Calculated properties

compound & system & method & remark & result \\
\hline
unsupported 6-cation-layer (001) slab cleaved from ferroelectric o-HfO2 (Pca21) & polar axis: c, cell area: 26 Å², HF uptake: 1 per face per cell, face labels: as-cut polarization & r2SCAN on r2SCAN+rVV10 geometries & not checked against measurements; the film left that phase as it relaxed, and what it became depends on the search & excess energy per surface area (mean of both faces, relative to the crystal and free HF at 0 K) 0.248 J/m²; energy relative to the bulk monoclinic (P21/c) phase and free HF at 0 K 129.3 meV per cation \\
unsupported 6-cation-layer (001) slab cleaved from ferroelectric o-ZrO2 (Pca21) & polar axis along c, bare slab, optimized in-plane lattice constants, areas and face labels from the as-cut cell and its polarization & LDA on r2SCAN+rVV10 geometries & not checked against measurements; the film left that phase as it relaxed, and what it became depends on the search & excess energy per surface area (mean of both faces, relative to the crystal) 1.152 J/m²; energy relative to the bulk monoclinic (P21/c) phase 359.9 meV per cation; vacuum level at the polarization's positive face minus that at its negative face 0.01 eV \\